Compound; Space group; Functional; Remark; Energy of mixing from Li4Ag3 and Zn4Ag3 in the I4/mmm structure [meV/atom]
orthorhombic Li3Zn5Ag6; #38; vdW-DF3-opt1; doubtful: it includes the strain energy of another functional's geometry; -51.51